{"formula": "Ca5Ga2N4", "sg": "Cmce", "xc": "r²SCAN", "theoretical energy band gap [eV]": 0.0}
{"formula": "In8SbAs7", "sg": "F-43m", "xc": "r²SCAN+rVV10", "theoretical energy band gap [eV]": 0.0}
{"formula": "rhombohedral Ba3 C2 Ni7", "sg": "R-3m", "xc": "r²SCAN", "theoretical energy band gap [eV]": 0.0}
{"formula": "BaB2S4", "sg": "Cc", "xc": "HSE", "theoretical energy band gap [eV]": 3.7}